Computed values

formula & symmetry & case & method & density of states N(E) averaged over approximately E_F ± 0.2 eV [states/eV per atom] \\
\hline
tetragonal AlPd6Au & P4/mmm & on the lattice of MgPd6Au & GGA-PBE & 0.944 \\